trigonal In₅AlN₆ (P3m1, #156), neutral In vacancy (site 2 of 5), 36-atom supercell
functional: LAK
theoretical occupied-unoccupied gap: 0.103 eV